Simulation summary

With MACE-MPA-0 (machine-learned potential), we obtain for GeSiS2O2 (space group C2) a cell volume per atom of 19.3 Å3/atom. Calculations on the (010) surface of intermetallic CuSc (space group Cmcm) (9.9 Å slab) with PBE (remark: doubtful: it includes the strain energy of another functional's geometry) yield a surface energy of 1.17 J/m2.